First-principles data

BN (space group F-43m), vacancy of B next to a vacancy of N, charge +1, spin 1/2, about Cs symmetry, nucleus: B with 4 N at 1.52 to 1.58 Å, 1.52 Å from the atom with the most spin, mean of 2 alike
functional: r²SCAN on HSE06 geometries
quadrupole coupling eQVzz/h of ¹¹B: -0.67 MHz
net spin on the atom (in its Voronoi cell): -0.006 electrons

4H-silicon carbide, Oᵢ-B_{C} associate, 4H polytype, charge +2, spin 1/2, on the quasi-cubic site of C, about Cs symmetry, nucleus: B with 1 O at 1.32 Å and 2 Si at 1.96 Å, part of the defect and with the most spin
functional: HSE06
quadrupole coupling eQVzz/h of ¹¹B: 4.68 MHz
field-gradient asymmetry η: 0.16
net spin on the atom (in its Voronoi cell): 0.278 electrons
net s spin on the atom (in its PAW sphere): 0.004 electrons
net p spin on the atom (in its PAW sphere): 0.180 electrons